Computed values

Within r2SCAN meta-GGA, C₂SiTa₃ (P6₃/mmc) (remark: metallic, and in good metals electrons carry most of the heat) is found to have an electronic thermal conductivity LσT at room temperature (Wiedemann–Franz) of 14 W m-1 K-1, a Pugh's ductility index (B/G) of 2.60, a longitudinal wave velocity of 5.58 km s⁻¹, a shear wave velocity of 2.82 km s⁻¹, an average acoustic velocity of 3.16 km s⁻¹, a T_Debye of 402 K and a κph,min of 1.1 W m-1 K-1.

C₄Fe₅Sc₂ (Fmmm) was studied in r2SCAN meta-GGA, where its ε1 at 633 nm equals 6.5 and its imaginary part of the relative permittivity at 633 nm equals 22.

Within r²SCAN+SOC, CsSnIO6 (P312) is found to have a SOC-induced valence-band spin splitting of 3 meV and a CB spin splitting of 0.00 meV.

Within r²SCAN+rVV10, FrGdS₄ (P4/nbm) is found to have a net magnetization of 0.00 μB per atom.

Within r2SCAN meta-GGA, IrNb₃S₆ (P6₃22) is found to have a Fermi-level DOS projected onto Ir 5d orbitals (per eV per Ir atom) of 0.50, a Fermi-level DOS projected onto Nb 4d orbitals (per eV per Nb atom) of 0.38 and a Fermi-level DOS projected onto S 3p orbitals (per eV per S atom) of 0.095.

Within r²SCAN+rVV10, AmCl₆KRb₂ (R-3m) is found to have an electron effective mass in the ab plane of 26 m₀ and an electron effective mass along c of 20 m₀.

Within r²SCAN+rVV10 shifted to the HSE06 gap, CuK₄P₂S₈ (P-1) is found to have a calculated absorption edge offset above Eg of 0.04 eV, a threshold energy for direct absorption of 10 per micrometer of 1.97 eV, an α at 589 nm (direct transitions only) of 0.00 per μm and a photovoltaic efficiency limit of a 0.5 μm film from direct optical transitions of 8.6 %.

Within r2SCAN meta-GGA, Y3MgN (Cmmm) is found to have a stiffness coefficient c44 of 60.1 GPa, a stiffness coefficient c55 of 59.7 GPa and a stiffness coefficient c66 of 28.2 GPa.